First-principles data

Q: What does RPBE on rescaled r2SCAN geometries give for a free-standing 0.5 nm thick (100) film of Nb (Im-3m) (3 atomic layers, 300 K, current along [001]) (remark: not checked against measurements)?
A: The ballistic conductance per unit width is 7.09 G₀/nm, the ballistic conductance per unit cross-sectional area is 1.10 ×10¹⁵ S/m², the Sharvin conductance per unit area relative to the bulk value is 0.579 and the σ/σ_bulk (same constant τ) is 0.566.

Q: What does r2SCAN give for a metal with a share of the trapped electrons at an O vacancy holding one H (charge -1; with two electrons trapped on metals) in non-crystalline In–Ga–Zn oxide with [In]:[Ga]:[Zn] = 2:1:1 (remark: such values missed their lab check; a learned potential made the glass; some sites may ionize in a larger cell; some sites aren't minima in HSE06; some sites include a lasting rearrangement of the glass; most sites are probably less stable than at charge +1)?
A: The magnitude of the ⁷¹Ga quadrupole coupling constant C_Q, averaged over 7 sites where the metal is Ga is 21.9 MHz, the minimum absolute ⁷¹Ga quadrupolar coupling constant C_Q among 7 sites where that atom is Ga is 8.4 MHz, the greatest absolute value of e²qQ/h (C_Q) for ⁷¹Ga among 7 such sites occupied by gallium is 38.8 MHz and the std. dev. (1σ) of abs(C_Q) for ⁷¹Ga over 7 sites where the atom is Ga is 9.4 MHz.

Task: estimate the r2SCAN+rVV10 result for B replacing Al at the 180° (21-30) DW in wurtzite-phase AlN (an IDB* with a kink every 2½ cells, whose step moves those kinks, at +2% biaxial strain across the polar axis, charge 0, one defect per 82 Å² of wall) (remark: not checked against measurements).
Answer: defect-to-DW binding energy (positive means attraction) 0.145 eV and magnitude of the defect energy difference between the two domains 0.000 eV

Q: What does r2SCAN+rVV10 on rescaled rev-vdW-DF2 geometries give for Ge_Si in Mo3Si(110) (Si-terminated, top-plane site) (remark: the same calculation in rev-vdW-DF2 missed its lab check on pure metals)?
A: The Ge_Si defect formation energy with chemical potentials from solid Ge and solid Si is -0.02 eV and the ΔE_seg (this site minus the equivalent site at 3.2 Å depth) is -0.65 eV.

Q: What does ωB97M-V/SMD//B3LYP-D4 with no outer waters give for aqueous [AuBr(H2O)3]²⁺ (square planar, singlet)?
A: The ε_HOMO is -11.135 eV, the lowest unoccupied molecular orbital (LUMO) energy (state may be diffuse) is -3.207 eV, the solvation free energy (continuum model) is -1053.1 kJ mol⁻¹ and the dipole moment μ about the centre of mass is 15.88 D.

Q: What does harmonic transition-state theory on rev-vdW-DF2 give for W(CH3)* + H* → W* + CH4* on W(110) (remark: this method missed its lab check on barriers; only an estimate, as no saddle converged)?
A: The common logarithm of the rate constant of the forward reaction in s⁻¹ per site, at 200 °C and unit coverages is 3.4, the common logarithm of the rate constant of the forward reaction in s⁻¹ per site, at 300 °C and unit coverages is 5.0, the common logarithm of the rate constant of the forward reaction in s⁻¹ per site, at 400 °C and unit coverages is 6.2 and the lg(k_rev/s⁻¹) at 300 °C, site-normalised, unit coverages is 8.6.

Task: estimate the non-spin-polarized r2SCAN+rVV10//rev-vdW-DF2 in VASP result for the reaction CH3CH2CH2CH* → CH3CH2CH2C* + H* on CoSi(100) (remark: the same calculation in rev-vdW-DF2 missed its lab check; these minima needn't be the lowest).
Answer: ΔE‡_fwd relative to the local minimum adjoining the TS on the reactant side 0.205 eV and E_a,rev from the local minimum directly following the TS 0.243 eV

Task: estimate the PBEsol on r2SCAN+rVV10 geometries result for Ca-doped BaTiO3 perovskite (1 Ca replacing Ba per 8 f.u.) (stress-free, space group R3m, pseudocubic axes a ≤ b ≤ c) (remark: not checked against measurements; functionals give different space groups).
Answer: mean Born dynamical charge of titanium in the a direction 6.29 e, mean Born effective charge Z*_bb of Ti 6.29 e, site-averaged BEC of Ti along c 6.29 e, mean Born dynamical charge of oxygen in the a direction -3.02 e, mean Born effective charge Z*_bb of O -3.02 e and site-averaged BEC of O along c -3.02 e